DFT results

compound & space group & functional & result \\
\hline
AgIn$_{17}$Ga$_{11}$ & Cm, monoclinic & r2SCAN meta-GGA & electrons per atom (filled shells, Ga 4s) 1.2; band centre from the Fermi level (filled shells, Ga 4s) -5.70 eV; electrons per atom (filled shells, Ga 4p) 2.0; band centre from the Fermi level (filled shells, Ga 4p) -3.66 eV \\
FeNi3 & P4/mmm & r2SCAN meta-GGA & electrons per atom (filled shells, Fe 3d) 6.7; band centre from the Fermi level (filled shells, Fe 3d) -3.09 eV; electrons per atom (filled shells, Ni 3d) 8.8; band centre from the Fermi level (filled shells, Ni 3d) -2.34 eV \\
La2AuTe4 & P21/m & r2SCAN+rVV10 & electrons per atom (filled shells, La 5d) 1.9; electrons per atom (filled shells, La 4f) 0.2; band centre from the Fermi level (filled shells, La 4f) -2.08 eV; electrons per atom (filled shells, Au 5d) 9.7; band centre from the Fermi level (filled shells, Au 5d) -5.01 eV; electrons per atom (filled shells, Te 5s) 1.7 \\
ZrFeP & P4/nmm, tetragonal & r2SCAN meta-GGA & electrons per atom (filled shells, Zr 4d) 3.3; band centre from the Fermi level (filled shells, Zr 4d) -2.83 eV; electrons per atom (filled shells, Fe 3d) 6.8; band centre from the Fermi level (filled shells, Fe 3d) -3.02 eV; electrons per atom (filled shells, P 3p) 3.8; band centre from the Fermi level (filled shells, P 3p) -4.95 eV \\
MnCo$_5$Ga$_6$ & Immm, orthorhombic & r2SCAN meta-GGA & electrons per atom (filled shells, Mn 3d) 5.7; band centre from the Fermi level (filled shells, Mn 3d) -3.01 eV; electrons per atom (filled shells, Co 3d) 8.0; band centre from the Fermi level (filled shells, Co 3d) -1.89 eV; electrons per atom (filled shells, Ga 4s) 1.1; band centre from the Fermi level (filled shells, Ga 4s) -7.83 eV \\
Rh$_2$CuBi & Fm$\bar{3}$m, cubic & r2SCAN meta-GGA & electrons per atom (filled shells, Rh 4d) 8.5; band centre from the Fermi level (filled shells, Rh 4d) -2.64 eV; electrons per atom (filled shells, Cu 3d) 9.8; band centre from the Fermi level (filled shells, Cu 3d) -2.61 eV; electrons per atom (filled shells, Bi 6s) 1.6; band centre from the Fermi level (filled shells, Bi 6s) -12.36 eV \\
Y2Zr24O51 & Pmm2 & r2SCAN meta-GGA & electrons per atom (filled shells, Y 4d) 1.2; band centre from the valence band top (filled shells, Y 4d) -2.73 eV; electrons per atom (filled shells, Zr 4d) 1.7; band centre from the valence band top (filled shells, Zr 4d) -3.29 eV; electrons per atom (filled shells, O 2p) 4.9; band centre from the valence band top (filled shells, O 2p) -2.27 eV \\
Tl$_4$CeTe$_4$ & C2/m, monoclinic & r2SCAN+rVV10 & electrons per atom (filled shells, Tl 6s) 1.8; band centre from the valence band top (filled shells, Tl 6s) -4.85 eV; electrons per atom (filled shells, Tl 6p) 1.2; electrons per atom (filled shells, Ce 5d) 2.1; electrons per atom (filled shells, Ce 4f) 1.1; band centre from the valence band top (filled shells, Ce 4f) -0.76 eV \\
NbCuGa & Amm2, orthorhombic & r2SCAN meta-GGA & electrons per atom (filled shells, Ga 4p) 2.4; band centre from the Fermi level (filled shells, Ga 4p) -3.85 eV \\
TlAuPSe$_2$S & C2/m, monoclinic & r2SCAN+rVV10 & electrons per atom (filled shells, Tl 6s) 2.0; band centre from the valence band top (filled shells, Tl 6s) -4.41 eV; electrons per atom (filled shells, Tl 6p) 1.0; electrons per atom (filled shells, Au 5d) 9.6; band centre from the valence band top (filled shells, Au 5d) -3.40 eV; electrons per atom (filled shells, P 3p) 3.0 \\
YZr$_6$Sn$_4$ & R$\bar{3}$m, rhombohedral & r2SCAN meta-GGA & electrons per atom (filled shells, Y 4d) 2.1; band centre from the Fermi level (filled shells, Y 4d) -1.61 eV; electrons per atom (filled shells, Zr 4d) 3.1; band centre from the Fermi level (filled shells, Zr 4d) -1.47 eV; electrons per atom (filled shells, Sn 5s) 1.3; band centre from the Fermi level (filled shells, Sn 5s) -7.65 eV \\
Y$_6$Ni$_2$Ga & Immm, orthorhombic & r2SCAN meta-GGA & electrons per atom (filled shells, Ga 4p) 2.6; band centre from the Fermi level (filled shells, Ga 4p) -1.73 eV \\
C$_6$H$_8$ClNO & P2$_1$/c, monoclinic & r2SCAN+rVV10 & electrons per atom (filled shells, C 2p) 2.7; band centre from the valence band top (filled shells, C 2p) -4.85 eV; electrons per atom (filled shells, H 1s) 0.6; band centre from the valence band top (filled shells, H 1s) -5.57 eV; electrons per atom (filled shells, O 2p) 4.7; band centre from the valence band top (filled shells, O 2p) -3.21 eV \\
Ba4MgSn3O12 & Im-3m & r2SCAN meta-GGA & electrons per atom (filled shells, Ba 5p) 5.9; band centre from the Fermi level (filled shells, Ba 5p) -10.25 eV; electrons per atom (filled shells, Sn 5s) 0.6; band centre from the Fermi level (filled shells, Sn 5s) -6.39 eV; electrons per atom (filled shells, Sn 5p) 0.9; band centre from the Fermi level (filled shells, Sn 5p) -3.67 eV \\
PdPt5 & Cmmm & r2SCAN meta-GGA & electrons per atom (filled shells, Pd 4d) 9.2; band centre from the Fermi level (filled shells, Pd 4d) -2.77 eV; electrons per atom (filled shells, Pt 5d) 8.9; band centre from the Fermi level (filled shells, Pt 5d) -3.34 eV \\
HoIr2Si2 & I4/mmm & r2SCAN meta-GGA & electrons per atom (filled shells, Ho 5d) 2.2; band centre from the Fermi level (filled shells, Ho 5d) -3.36 eV; electrons per atom (filled shells, Ir 5d) 8.1; band centre from the Fermi level (filled shells, Ir 5d) -3.89 eV; electrons per atom (filled shells, Si 3p) 2.8; band centre from the Fermi level (filled shells, Si 3p) -4.75 eV \\
SmCdB5O10 & P21/c, monoclinic & r2SCAN meta-GGA & electrons per atom (filled shells, O 2p) 4.9; band centre from the valence band top (filled shells, O 2p) -3.04 eV \\
Li$_4$CaAs$_2$ & R$\bar{3}$m, rhombohedral & r2SCAN meta-GGA & electrons per atom (filled shells, As 4s) 1.7; band centre from the valence band top (filled shells, As 4s) -9.78 eV; electrons per atom (filled shells, As 4p) 5.0; band centre from the valence band top (filled shells, As 4p) -1.66 eV \\
ScCu2 & I4/mmm & r2SCAN meta-GGA & electrons per atom (filled shells, Sc 3d) 2.1; band centre from the Fermi level (filled shells, Sc 3d) -2.12 eV; electrons per atom (filled shells, Cu 3d) 9.7; band centre from the Fermi level (filled shells, Cu 3d) -3.25 eV \\
CrPd6Au2 & P42/mnm & r2SCAN meta-GGA & electrons per atom (filled shells, Cr 3d) 4.8; band centre from the Fermi level (filled shells, Cr 3d) -1.67 eV; electrons per atom (filled shells, Pd 4d) 9.3; band centre from the Fermi level (filled shells, Pd 4d) -2.38 eV; electrons per atom (filled shells, Au 5d) 9.7; band centre from the Fermi level (filled shells, Au 5d) -4.28 eV \\
CuAsSe & P$\bar{3}$m1, trigonal & r2SCAN meta-GGA & electrons per atom (filled shells, Cu 3d) 9.7; band centre from the Fermi level (filled shells, Cu 3d) -2.87 eV; electrons per atom (filled shells, As 4s) 1.8; band centre from the Fermi level (filled shells, As 4s) -11.64 eV; electrons per atom (filled shells, As 4p) 3.3; band centre from the Fermi level (filled shells, As 4p) -4.26 eV \\
C$_2$H$_6$ClN$_3$OS & P2$_1$/c, monoclinic & r2SCAN+rVV10 & electrons per atom (filled shells, N 2p) 3.6; band centre from the valence band top (filled shells, N 2p) -5.66 eV; electrons per atom (filled shells, S 3p) 3.8; band centre from the valence band top (filled shells, S 3p) -3.78 eV; electrons per atom (filled shells, Cl 3p) 5.7; band centre from the valence band top (filled shells, Cl 3p) -0.97 eV \\
MgHf$_5$Rh$_6$ & Immm, orthorhombic & r2SCAN meta-GGA & electrons per atom (filled shells, Hf 5d) 2.9; band centre from the Fermi level (filled shells, Hf 5d) -3.35 eV; electrons per atom (filled shells, Rh 4d) 8.3; band centre from the Fermi level (filled shells, Rh 4d) -3.32 eV \\
KTl$_3$U$_2$Te$_6$ & C2/m, monoclinic & r2SCAN+rVV10 & electrons per atom (filled shells, K 3p) 6.0; band centre from the valence band top (filled shells, K 3p) -13.61 eV; electrons per atom (filled shells, Tl 6s) 1.9; band centre from the valence band top (filled shells, Tl 6s) -4.79 eV; electrons per atom (filled shells, Tl 6p) 1.1; electrons per atom (filled shells, U 6d) 2.4 \\